Calculated properties

| crystal | system | theory | remark | quadrupole coupling C_Q of ¹⁷O [MHz] |
|---|---|---|---|---|
| glassy InGaZnO4 | O atom (bonded to 2 In, 1 Ga and 1 Zn; 3.38 Å from the defect) at interstitial H (charge -1; as a hydroxyl; nearest metals Zn at 2.2 Å, Zn at 2.4 Å, In at 2.8 Å, Ga at 2.9 Å and Zn at 3.1 Å) | HSE06 on r²SCAN geometries | such values missed their lab check; a learned potential made the glass; metals trap two of the electrons, and in HSE06 such forms are almost never as stable as charge +1; includes a lasting rearrangement of the glass | 3.79 |